Simulation summary

Task: estimate the r²SCAN+rVV10 result for Ru(EtCp)2 adsorbed on bare cubic TaN(100), distorted (coverage 0.65 per nm², intact) (remark: a lower magnetic state wasn't used; partly dissociated, with a bond stretched by over 18%; the thin slab distorts; the surface is metastable, as it has a lower form; a bond of the surface opens).
Answer: closest bonding distance of adsorbate C to surface Ta 2.27 angstrom, closest bonding distance of adsorbate Ru to surface Ta 2.28 angstrom, largest change in Ru-C bond length on adsorption 1.596 angstrom, largest Δr(C–C) upon adsorption 0.094 angstrom and largest change in C-H bond length on adsorption 0.022 angstrom